With RPBE + dilute-defect thermodynamics, we obtain for orthorhombic NiSi in Pnma, #62 (Si excess of 0.2 at.%) (remark: the same calculation in r2SCAN missed its lab check on diffusion in compounds; a lower path may exist) an effective Arrhenius activation energy at 300 °C for vacancy-mechanism diffusion along [010] via V_Ni, vacancy formation included of 1.96 eV and an E_a = E_f + E_m for diffusion along [010] mediated by Si antisite-vacancy pairs at 300 °C, effective value of 1.71 eV. With PBEsol + dilute-defect thermodynamics, we obtain for cubic NiSi2 in Fm-3m, #225 (Si excess of 0.2 at.%) (remark: the same calculation in r2SCAN missed its lab check on diffusion in compounds; which defect holds an off-stoichiometry is unsure) an effective diffusion activation energy at 300 °C, Ni-site vacancy mechanism, E_f + E_m of 2.20 eV, an effective diffusion activation energy at 300 °C, Si-site vacancy mechanism, E_f + E_m of 2.44 eV, an Arrhenius activation energy of Ni antisite-vacancy pair diffusion at 300 °C, including defect formation and migration of 4.97 eV, an effective diffusion activation energy at 300 °C, divacancy mechanism, including formation and migration terms of 2.56 eV, a Q_eff (300 °C, Ni interstitial, formation + migration) of 4.60 eV and a Q_eff (300 °C, Si interstitial, formation + migration) of 3.73 eV. Calculations on orthorhombic Al3Ni in Pnma, #62 (Al excess of 0.2 at.%) with r2SCAN + dilute-defect thermodynamics (remark: this method missed its lab check on diffusion in compounds; a lower path may exist) yield an apparent activation energy for a-axis diffusion by the Ni vacancy mechanism at 300 °C, vacancy formation plus migration of 2.72 eV, an Arrhenius activation energy of D_a for the Al antisite-vacancy pair at 300 °C, including defect formation and migration of 3.06 eV and an Arrhenius activation energy of D_a for the Ni antisite-vacancy pair at 300 °C, including defect formation and migration of 5.43 eV.